Simulation summary

Crystal; Space group; Case; lab value; Functional; Remark; Mean electron effective mass [m_e]
monoclinic MgO2Zn; Pm; +2% biaxial strain in the (010) plane, other dimensions held; -; PBE; -; 0.25
Hf2SnO6; P-3m1; at 10 GPa; -; PBEsol; -; 0.63
tetragonal BiHf2NaO6; P4/mmm; -; -; r2SCAN; -; 0.45
β-Si3N4; P63/m; -1.5% uniaxial strain along [0001]; Si3N4 (amorphous): electron mass = 0.5 m_e (film, approximate value); PBE; doubtful; 0.71
tetragonal Ba2O9SrTi3; P4mm; -; -; PBEsol; -; 0.58
trigonal C5PbSi4; P3m1; -; -; r2SCAN; -; 0.39
rhombohedral CuNbO3; R-3c; -; -; RPBE; -; 0.52
orthorhombic Na2O3Si; Cmc2_1; -1% biaxial strain in the (010) plane; -; WC; -; 0.47
monoclinic HfO4Zr; P2_1/m; -; -; PBE; doubtful: the differences between the cells may be largely numerical noise or rounding; 0.88
orthorhombic O2Sn; Pbcn; on the lattice of TiO2; unstrained O2Sn (P42/mnm): electron mass = 0.3 m_e (density-of-states); r2SCAN+rVV10; -; 0.27
orthorhombic Hf2LaNaS6; Amm2; -; -; r2SCAN; -; 0.48
thortveitite-type O7Sc2Si2; -; -; -; GLLB-SC; -; 2.15
monoclinic Cd3Mg2STe4; Cm; -2.4% uniaxial strain along [010]; -; PBE; -; 0.12
orthorhombic NbO10Ta3; Pmm2; +1.5% biaxial strain in the (001) plane, other dimensions held; -; PBEsol; -; 0.57
orthorhombic Br3Cl3Cs2PbSn; Pmmm; -; -; PBEsol; -; 0.15
hexagonal La4MgOS6; P6_3mc; +3% uniaxial strain along [0001]; -; PBE; doubtful; 2.64